compound & system & functional & remark & result \\
\hline
M-phase (P21/c) ZrO2 (011) film with 8 layers of metal ions and vacuum on both sides & with 1 × (O replaced by 2 F) on each face per 38 Å² cell & r2SCAN+rVV10 & not checked against measurements & change from the bulk in the spacing between cation layers 1 and 2 (counted from the surface, mean of both faces) -7.3 %; change from the bulk in the spacing between cation layers 2 and 3 (counted from the surface, mean of both faces) 2.8 %; change from the bulk in the spacing between cation layers 3 and 4 (counted from the surface, mean of both faces) -1.1 %; change from the bulk in the spacing between cation layers 4 and 5 (counted from the surface, mean of both faces) 0.8 % \\
ligand-exchange intermediate for RuCl2(CO)3(g) + BH3(g) → RuHCl(CO)3(g) + BH2Cl(g) & singlet, with both the old and the new bonds & PBE0-D3(BJ)//ωB97X-D3(BJ) & not checked against measurements & enthalpy at 298 K relative to the separated reactants -178.0 kJ/mol \\